First-principles data

Task: estimate the Boltzmann equation in the hybrid HSE06 result for Sr4HfO6 (space group R-3c).
Answer: κC/(κP + κC) at 300 K (phonon BTE, HSE06) 17.83 %, lattice thermal conductivity anisotropy ratio κ_max/κ_min at 300 K (BTE, HSE06) 1.52, lattice contribution to the thermal conductivity at 300 K, minimized over direction (Boltzmann equation, HSE06 hybrid functional) 2.23 W/m-K, mean relative phonon linewidth at 300 K (BTE, HSE06) 3.16 % and directionally averaged HSE06 κL at 300 K 2.61 W/m-K

Q: What does Boltzmann equation in the hybrid HSE06 give for YPS (space group Pnma)?
A: The κC/(κP + κC) at 300 K (phonon BTE, HSE06) is 3.29 %, the lattice thermal conductivity anisotropy ratio κ_max/κ_min at 300 K (BTE, HSE06) is 2.42, the lattice contribution to the thermal conductivity at 300 K, minimized over direction (Boltzmann equation, HSE06 hybrid functional) is 3.88 W/m-K, the mean relative phonon linewidth at 300 K (BTE, HSE06) is 0.90 % and the directionally averaged HSE06 κL at 300 K is 6.91 W/m-K.

Q: What does Boltzmann equation in the hybrid HSE06 give for ordered In0.75Ga0.25P (space group P-43m)?
A: The κC/(κP + κC) at 300 K (phonon BTE, HSE06) is 0.32 %, the lattice thermal conductivity anisotropy ratio κ_max/κ_min at 300 K (BTE, HSE06) is 1.00, the lowest principal lattice thermal conductivity κ_lat at T = 300 K with the HSE06 hybrid functional is 54.6 W/m-K, the mean relative phonon linewidth at 300 K (BTE, HSE06) is 0.26 % and the average κL at 300 K (HSE06, BTE) is 54.57 W/m-K.

Q: What does Boltzmann equation in the hybrid HSE06 give for ordered AlSb0.5P0.5 (space group I-42d)?
A: The κC/(κP + κC) at 300 K (phonon BTE, HSE06) is 0.51 %, the lattice thermal conductivity anisotropy ratio κ_max/κ_min at 300 K (BTE, HSE06) is 1.08, the lattice contribution to the thermal conductivity at 300 K, minimized over direction (Boltzmann equation, HSE06 hybrid functional) is 30.35 W/m-K, the mean relative phonon linewidth at 300 K (BTE, HSE06) is 0.41 % and the directionally averaged HSE06 κL at 300 K is 31.96 W/m-K.

Q: What does Boltzmann equation in the hybrid HSE06 give for Sc2SnO5 (space group Cmc21)?
A: The κC/(κP + κC) at 300 K (phonon BTE, HSE06) is 2.87 %, the lattice thermal conductivity anisotropy ratio κ_max/κ_min at 300 K (BTE, HSE06) is 1.28, the lattice contribution to the thermal conductivity at 300 K, minimized over direction (Boltzmann equation, HSE06 hybrid functional) is 12.14 W/m-K, the mean relative phonon linewidth at 300 K (BTE, HSE06) is 1.53 % and the directionally averaged HSE06 κL at 300 K is 14.3 W/m-K.

Task: estimate the Boltzmann equation in the hybrid HSE06 result for K2HgSnTe4 (space group I-42m).
Answer: κC/(κP + κC) at 300 K (phonon BTE, HSE06) 15.42 %, maximum-to-minimum directional phonon thermal conductivity ratio at 300 K from HSE06 3.25, lowest principal lattice thermal conductivity κ_lat at T = 300 K with the HSE06 hybrid functional 0.33 W/m-K, mean relative phonon linewidth at 300 K (HSE06) 6.2 % and average κL at 300 K (HSE06, BTE) 0.57 W/m-K

Task: estimate the Boltzmann equation in the hybrid HSE06 result for RuAsTe (space group P21/c).
Answer: κC/(κP + κC) at 300 K (phonon BTE, HSE06) 0.36 %, lattice thermal conductivity anisotropy ratio κ_max/κ_min at 300 K (BTE, HSE06) 1.16, lattice contribution to the thermal conductivity at 300 K, minimized over direction (Boltzmann equation, HSE06 hybrid functional) 24.74 W/m-K, mean relative phonon linewidth at 300 K (BTE, HSE06) 0.18 % and directionally averaged HSE06 κL at 300 K 26.8 W/m-K

Q: What does Boltzmann equation in the hybrid HSE06 give for Hf2N2S (space group Immm)?
A: The κC/(κP + κC) at 300 K (phonon BTE, HSE06) is 0.72 %, the lattice thermal conductivity anisotropy ratio κ_max/κ_min at 300 K (BTE, HSE06) is 2.39, the lattice contribution to the thermal conductivity at 300 K, minimized over direction (Boltzmann equation, HSE06 hybrid functional) is 8.45 W/m-K, the mean relative phonon linewidth at 300 K (BTE, HSE06) is 1.53 %, the average κL at 300 K (HSE06, BTE) is 15.78 W/m-K and the average lattice thermal conductivity at 300 K for a grain size of 20 nm (HSE06) is 5.4 W/m-K.

Task: estimate the Boltzmann equation in the hybrid HSE06 result for CuTaO3 (space group C2/m).
Answer: κC/(κP + κC) at 300 K (phonon BTE, HSE06) 7.00 %, lattice thermal conductivity anisotropy ratio κ_max/κ_min at 300 K (BTE, HSE06) 2.79, lowest principal lattice thermal conductivity κ_lat at T = 300 K with the HSE06 hybrid functional 2.53 W/m-K, mean relative phonon linewidth at 300 K (BTE, HSE06) 2.30 % and average κL at 300 K (HSE06, BTE) 4.39 W/m-K

Q: What does Boltzmann equation in the hybrid HSE06 give for LiTa3O8 (space group C2/c)?
A: The κC/(κP + κC) at 300 K (phonon BTE, HSE06) is 19.56 %, the lattice thermal conductivity anisotropy ratio κ_max/κ_min at 300 K (BTE, HSE06) is 1.36, the lattice contribution to the thermal conductivity at 300 K, minimized over direction (Boltzmann equation, HSE06 hybrid functional) is 2.52 W/m-K, the mean relative phonon linewidth at 300 K (BTE, HSE06) is 4.15 % and the directionally averaged HSE06 κL at 300 K is 2.82 W/m-K.

Task: estimate the Boltzmann equation in the hybrid HSE06 result for Mg2GaSbN4 (space group Pmn21).
Answer: κC/(κP + κC) at 300 K (phonon BTE, HSE06) 0.32 %, lattice thermal conductivity anisotropy ratio κ_max/κ_min at 300 K (BTE, HSE06) 1.55, lowest principal lattice thermal conductivity κ_lat at T = 300 K with the HSE06 hybrid functional 49.92 W/m-K, mean relative phonon linewidth at 300 K (BTE, HSE06) 0.43 % and average κL at 300 K (HSE06, BTE) 63.73 W/m-K

Q: What does Boltzmann equation in the hybrid HSE06 give for CuInGeSe4 (space group I-4)?
A: The κC/(κP + κC) at 300 K (phonon BTE, HSE06) is 1.37 %, the lattice thermal conductivity anisotropy ratio κ_max/κ_min at 300 K (BTE, HSE06) is 1.60, the lattice contribution to the thermal conductivity at 300 K, minimized over direction (Boltzmann equation, HSE06 hybrid functional) is 4.13 W/m-K, the mean relative phonon linewidth at 300 K (BTE, HSE06) is 1.95 % and the directionally averaged HSE06 κL at 300 K is 4.96 W/m-K.